Q: What does r2SCAN give for Zr3Ru [Immm]?
A: The ε2 at 3 eV excluding the intraband (Drude) term is 16 and the ε2 at 5 eV excluding the intraband (Drude) term is 11.

Q: What does r2SCAN give for TaPd5P [P4/mmm]?
A: The ε2 at 0.5 eV excluding the intraband (Drude) term is 40, the ε2 at 0.75 eV excluding the intraband (Drude) term is 41, the ε2 at 1 eV excluding the intraband (Drude) term is 27, the ε2 at 1.25 eV excluding the intraband (Drude) term is 24, the ε2 at 1.5 eV excluding the intraband (Drude) term is 29 and the ε2 at 2 eV excluding the intraband (Drude) term is 33.

Task: estimate the r2SCAN result for ScNiRuIn [Pmmm].
Answer: ε2 at 3 eV excluding the intraband (Drude) term 12 and ε2 at 5 eV excluding the intraband (Drude) term 9.8

Q: What does r2SCAN give for Nb2Te3 [P21/m]?
A: The ε2 at 0.5 eV excluding the intraband (Drude) term is 38, the ε2 at 0.75 eV excluding the intraband (Drude) term is 22, the ε2 at 1 eV excluding the intraband (Drude) term is 15, the ε2 at 1.25 eV excluding the intraband (Drude) term is 11, the ε2 at 1.5 eV excluding the intraband (Drude) term is 12 and the ε2 at 2 eV excluding the intraband (Drude) term is 13.

Task: estimate the r2SCAN result for BaScZn10 [Pmmm].
Answer: ε2 at 3 eV excluding the intraband (Drude) term 18 and ε2 at 5 eV excluding the intraband (Drude) term 4.7

Q: What does r2SCAN give for ZnGaAl5 [P4/mmm]?
A: The ε2 at 3 eV excluding the intraband (Drude) term is 10 and the ε2 at 5 eV excluding the intraband (Drude) term is 1.8.

Task: estimate the r2SCAN result for BaPt2In5 [Immm].
Answer: ε2 at 3 eV excluding the intraband (Drude) term 9.8 and ε2 at 5 eV excluding the intraband (Drude) term 5.0

Q: What does r2SCAN give for Pd3CuTe [P21/m]?
A: The ε2 at 0.5 eV excluding the intraband (Drude) term is 74, the ε2 at 0.75 eV excluding the intraband (Drude) term is 45, the ε2 at 1 eV excluding the intraband (Drude) term is 38, the ε2 at 1.25 eV excluding the intraband (Drude) term is 31, the ε2 at 1.5 eV excluding the intraband (Drude) term is 24 and the ε2 at 2 eV excluding the intraband (Drude) term is 16.

Q: What does r2SCAN give for SrCa2MgPd [P4/mmm]?
A: The ε2 at 0.5 eV excluding the intraband (Drude) term is 47, the ε2 at 0.75 eV excluding the intraband (Drude) term is 40, the ε2 at 1 eV excluding the intraband (Drude) term is 24, the ε2 at 1.25 eV excluding the intraband (Drude) term is 18, the ε2 at 1.5 eV excluding the intraband (Drude) term is 13 and the ε2 at 2 eV excluding the intraband (Drude) term is 7.4.

Q: What does r2SCAN give for Y6BS5 [C2/m]?
A: The ε2 at 3 eV excluding the intraband (Drude) term is 3.9 and the ε2 at 5 eV excluding the intraband (Drude) term is 4.6.

Task: estimate the r2SCAN result for Ca2PdSn6 [Amm2].
Answer: ε2 at 3 eV excluding the intraband (Drude) term 12 and ε2 at 5 eV excluding the intraband (Drude) term 6.3

Task: estimate the r2SCAN result for TiCoRuSn [F-43m].
Answer: ε2 at 0.5 eV excluding the intraband (Drude) term 30, ε2 at 0.75 eV excluding the intraband (Drude) term 16, ε2 at 1 eV excluding the intraband (Drude) term 8.5, ε2 at 1.25 eV excluding the intraband (Drude) term 16, ε2 at 1.5 eV excluding the intraband (Drude) term 19 and ε2 at 2 eV excluding the intraband (Drude) term 12